SCAN+rVV10 run on Ge8SSe7 [Cm], Bi substituting for Se (site 1 of 5), 1 in 14 finished: calculated widest DOS gap near the Fermi level E_F = 0.643 eV, calculated HOMO-LUMO gap = 0.000 eV
PET-MAD-S 1.6 (machine-learned potential) run on In₄Ga₃As₃Sb₄ [P1, #1], Se_As center (next to 4 In), substitution level 1/6 finished: energy of substitution = -0.4 eV
HSE12s run on CdZn₃S₃Te(010) surface [Cm, #8], 7.9 Å slab finished: ionization potential (IP) = 6.3 eV
GGA-PBEsol run on In₅AlAs₂Sb₄ [P1, #1], V_Sb⁰ center (site 4 of 4), 36-atom supercell, referenced to the pure elements (remark: doubtful) finished: formation energy E_f = 2.5 eV
r2SCAN+SOC run on Ag₂SnSe₂Te(010) surface [Cmc2₁, #36], 11.3 Å slab (remark: doubtful: it includes the strain energy of another functional's geometry) finished: surface formation energy = 0.2 J m⁻²
MACE-MPA-0 (machine-learned potential) run on NiAuSnSb [P3m1, #156] finished: Hill-averaged shear modulus G_H = 31.25 GPa, Young's modulus (Voigt–Reuss–Hill average) = 83.82 GPa, elastic tensor component C11 = 127.3 GPa, elastic tensor component C12 = 75.28 GPa, elastic tensor component C13 = 58.08 GPa, elastic tensor component C33 = 153.8 GPa
HSE run on Fe₂Pt₂Pd₅(010) surface [C2/m, #12], 5.7 Å slab (remark: doubtful: it includes the strain energy of another functional's geometry) finished: surface formation energy = 1.7 J m⁻²
GGA-PBEsol run on Heusler Co₂MnGa(110) surface, 4.0 Å slab finished: electronic density of states near the Fermi level (within about 0.2 eV) = 1.200 states/eV per atom, spin polarization P close to the Fermi level = -29.11 %, max. atomic spin moment m_s = 3.181 μ_B
GGA-PBEsol run on Ga₂Al₃N₄P [R3m, #160], V_N⁰ center (site 2 of 4), cell size N_atoms = 30 (remark: doubtful: it relaxed to a cell whose proportions differ from the given one's by over 8%) finished: electronic density of states near the Fermi level (within about 0.4 eV) = 0.153 states/eV per atom
r²SCAN run on KRhSe₂(112̄0) surface [R3m, #160], 5.7 Å slab finished: mean nearest-neighbor separation = 2.623 Å, z_max − z_min of the slab's atomic positions = 4.979 Å, smallest interatomic separation = 2.397 Å
SCAN+rVV10 run on B3P2As [P3m1], (11-20) surface, 9.8 Å film finished: ionization potential (IP) = 5.7 eV
r²SCAN run on TaMo₁₁Ir₄ [P1, #1], distant pair finished: minimum Ta–Ta separation = 4.681 Å
r²SCAN run on Ba₃LaIn₄ [P4/mmm, #123] finished: a-axis length = 4.175 Å, lattice parameter c = 16.84 Å, crystal density = 5.715 g/cm³, mean nearest-neighbor separation = 3.577 Å, average distance between Ba and its 8 nearest neighbours = 3.700 Å
GGA-PBEsol run on La₅Ru₂Sn [Fmmm, #69] finished: electronic density of states near the Fermi level (within about 0.4 eV) = 0.895 states/eV per atom
HSE run on Ca₃CuIn₃Si₂ [P31m, #157], Si_In⁰ center, 27-atom supercell, referenced to the pure elements (remark: doubtful: it includes the strain energy of another functional's geometry) finished: formation energy E_f = 0.7 eV
HISS run on Ru₄Bi₇Pb [Cm, #8] (remark: doubtful: the cell and its end members may not have kept one structure) finished: energy of mixing ΔE_mix (reference states: RuBi₂ and RuPb₂, both in space group Pnnm) = 35.97 meV per atom